DFT results

compound & symmetry & case & theory & remark & result \\
\hline
GaAl & Pm-3m & - & PBE & doubtful & mean Fermi speed 14.38 10⁵ m/s; energy per atom referenced to the Aem2 structure 16.83 meV per atom \\
V3S4Se2 & P-3m1 & +0.5% uniaxial strain along [11-20] & LDA & - & calculated electronic band gap 0.0 eV \\